[r²SCAN on r²SCAN+rVV10 geometries] pristine monoclinic HfO2(001), surface Hf atom (bonded to 6 O, and to F of the adsorbate; 1.1 Å below the adsorbate-free surface's top heavy atom) beside reacted BF3 (split into BF2 (on Hf and O) and F (on Hf)), 0.95 nm⁻² coverage (remark: the surface is metastable, as it has a lower form; other products may be lower): ground-state QTAIM charge of Hf = 2.66 e, Bader charge of Hf with the core hole (hole charge included) = 2.80 e